With vdW-DF2, we obtain for a neutral Ti vacancy defect in Ti4Pd4Zn (space group I4/mmm) (27-atom cell, μ_i = μ_i(pure element)) (remark: doubtful: it includes the strain energy of another functional's geometry) a formation energy E_f of 0.85 eV.